Sc2ZrIn in I4/mmm
functional: MACE-MPA-0 (machine-learned potential)
formation energy: -0.23 eV per atom

Ag2Sn3SiAs6 in P1
functional: PET-MAD-S 1.6 (machine-learned potential)
formation energy: -0.01 eV per atom

rhombohedral Ga4AlPSb4 in R3m
functional: OFR2
remark: doubtful: it includes the strain energy of another functional's geometry
formation energy: -0.21 eV per atom

hexagonal Sc3PdGa5 in P-62m
functional: DFT-LDA
remark: doubtful: it includes the strain energy of another functional's geometry
formation energy: -0.79 eV per atom

rhombohedral Ba3Ag7In2 in R-3m
functional: DFT-LDA
remark: doubtful: it includes the strain energy of another functional's geometry
formation energy: -0.23 eV per atom

monoclinic Ga6PAs5 in Cm
functional: GGA-PBEsol
formation energy: -0.33 eV per atom

hexagonal Sr5Ca in P-62m
functional: HSE06 hybrid DFT
formation energy: 0.01 eV per atom

tetragonal Zr2InAl in I4/mmm
functional: optB88-vdW
remark: doubtful: it includes the strain energy of another functional's geometry
formation energy: -0.36 eV per atom